First-principles data

DFT (PBE) run on LaYAl2O6 in P4/mmm, tetragonal, -1.5% isotropic strain within the (001) plane finished: strain-induced change in total energy = 6.269 meV/atom, mean biaxial stress (tension positive) = -6.264 GPa
r2SCAN+D3(BJ) run on Nb2WMoSe8 in Pmm2, orthorhombic, -0.75% [001] uniaxial strain finished: strain-induced change in total energy = 0.700 meV/atom, uniaxial normal stress (compression negative) = -1.243 GPa
DFT (r2SCAN) run on NiGe2 in Cmce, orthorhombic, +1% isotropic strain within the (001) plane (remark: doubtful) finished: strain-induced change in total energy = 1.941 meV/atom
PET-MAD-S 1.6 (machine-learned potential) run on HfNbCN in R3m, rhombohedral, (0001) in-plane biaxial strain of +4.5%, no out-of-plane cell relaxation finished: strain-induced change in total energy = 74.61 meV/atom, mean biaxial stress (tension positive) = 21.31 GPa
PET-OMat-S (machine-learned potential) run on GePbCSn in P3m1, +3% biaxial strain in the (0001) plane finished: strain-induced change in total energy = 15.08 meV/atom, mean biaxial stress (tension positive) = 3.204 GPa
PET-OMat-S (machine-learned potential) run on Ta2O5 in Pmm2, orthorhombic, -1% isotropic strain within the (001) plane finished: strain-induced change in total energy = 2.815 meV/atom, mean biaxial stress (tension positive) = -3.525 GPa
DFT (PBE) run on L12-ordered NiPt3, (110) in-plane biaxial strain of -3.6%, no out-of-plane cell relaxation (remark: doubtful) finished: strain-induced change in total energy = 73.72 meV/atom, mean biaxial stress (tension positive) = -23.93 GPa
MACE-MPA-0 (machine-learned potential) run on Ti2HfCN2 in I4/mmm, -4.5% uniaxial strain along [001], other dimensions held finished: strain-induced change in total energy = 45.01 meV/atom, uniaxial normal stress (compression negative) = -32.79 GPa
DFT (PBEsol) run on HfZrCN in P-6m2, -3% biaxial strain in the (0001) plane (remark: doubtful: it includes the strain energy of another functional's geometry) finished: strain-induced change in total energy = 16.18 meV/atom
PBE+D3(BJ) run on Zn2SeS in P-4m2, -1% biaxial strain in the (001) plane finished: strain-induced change in total energy = 1.299 meV/atom, mean biaxial stress (tension positive) = -0.851 GPa
DFT (PBE) run on Sn3Ge2SiN8 in Pm, monoclinic, -0.75% [100] uniaxial strain finished: strain-induced change in total energy = 0.349 meV/atom, uniaxial normal stress (compression negative) = -0.924 GPa
GFN1-xTB (tight binding) run on WMo3S7Se in P3m1, -4.5% uniaxial strain along [1-100] (remark: doubtful: it relaxed to a cell whose proportions differ from the given one's by over 8%) finished: strain-induced change in total energy = 18.79 meV/atom, uniaxial normal stress (compression negative) = -7.819 GPa